Calculated properties

Within vdW-DF2, VCr2Pt8 (space group Immm, No. 71) is found to have a net magnetization of 0.4 μB per atom.